DFT results

[DFT (PBEsol)] In₅Sn₂Bi₅ [No. 12], substitutional Ge on the Bi site (GeBi) (12-fold site), 1 out of 15: density of states within about 0.4 eV of the Fermi level = 0.524 states/eV per atom